Formula	Symmetry	Theory	Remark	Relative total energy (Cm phase taken as zero) [meV atom⁻¹]
wurtzite SiGe	-	PET-OMAD-S (machine-learned potential)	-	0.35
MgZnO₂	P3m1	DFT (PBE)	doubtful: it includes the strain energy of another functional's geometry	-1.33
B1 SiC	-	PBE+D3	doubtful: it includes the strain energy of another functional's geometry	-151.7